First-principles data

- Cu (Fm-3m), Zr-S pair (Zr on Cu's site and S on Cu's site), 108-site supercell: PBEsol on rescaled r2SCAN geometries (remark: not checked against measurements; only an order of magnitude, with no vibrational entropy) log10 of the equilibrium pairing constant (the pairs' concentration over the product of the lone atoms', all per host atom, in dilute solution at 100 °C) 7.4, log10 of the equilibrium pairing constant (the pairs' concentration over the product of the lone atoms', all per host atom, in dilute solution at 400 °C) 4.6
- Mo (Im-3m), Mn-Mn pair (Mn on Mo's site), 108-site supercell: PBEsol on rescaled r2SCAN geometries (remark: not checked against measurements; the functionals find different magnetic states; only an order of magnitude, with no vibrational entropy) log10 of the equilibrium pairing constant (the pairs' concentration over the product of the lone atoms', all per host atom, in dilute solution at 100 °C) 2.0, log10 of the equilibrium pairing constant (the pairs' concentration over the product of the lone atoms', all per host atom, in dilute solution at 400 °C) 1.4
- aluminum (Fm-3m, #225), complex of substitutional Ru_Al with off-centre F_Al, 108-site supercell: PBEsol on rescaled r2SCAN geometries (remark: not checked against measurements; may include binding to the vacancy beside F; may not be converged with the k-mesh; only an order of magnitude, with no vibrational entropy) log10 of the equilibrium pairing constant (the pairs' concentration over the product of the lone atoms', all per host atom, in dilute solution at 100 °C) 2.3, log10 of the equilibrium pairing constant (the pairs' concentration over the product of the lone atoms', all per host atom, in dilute solution at 400 °C) 1.7